{"formula": "AgBiSe2O8", "sg": "I-4", "xc": "hybrid DFT (HSE06)", "net magnetic moment [μB per atom]": 0.00}
{"formula": "AuMg3", "sg": "I4/mmm", "xc": "DFT-PBEsol", "net magnetic moment [μB per atom]": 0.00}
{"formula": "RbIF6", "sg": "Fm-3m", "xc": "DFT-PBE", "net magnetic moment [μB per atom]": 0.00}
{"formula": "ScFeMnO4", "sg": "P-4m2", "xc": "DFT (r2SCAN)", "net magnetic moment [μB per atom]": 0.00}
{"formula": "La2Ni2O5", "sg": "P42/m", "xc": "DFT-PBE", "net magnetic moment [μB per atom]": 0.00}
{"formula": "TcCoBa2O6", "sg": "Fm-3m", "xc": "r2SCAN+U", "net magnetic moment [μB per atom]": 0.20}
{"formula": "Rb2Pt3Se4", "sg": "Fmmm", "xc": "DFT-PBE", "net magnetic moment [μB per atom]": 0.00}
{"formula": "RbInH2", "sg": "Cmcm", "xc": "DFT (r2SCAN)", "net magnetic moment [μB per atom]": 0.00}
{"formula": "rock salt TlBr", "xc": "r2SCAN+rVV10", "net magnetic moment [μB per atom]": 0.00}
{"formula": "Pd2PtGa", "sg": "P4/mbm", "xc": "DFT (r2SCAN)", "net magnetic moment [μB per atom]": 0.00}
{"formula": "Lu2Cr15Al2", "sg": "R-3m", "xc": "DFT-PBE", "net magnetic moment [μB per atom]": 0.00}
{"formula": "FeGeO3", "sg": "P-1", "xc": "DFT (r2SCAN)", "net magnetic moment [μB per atom]": 0.00}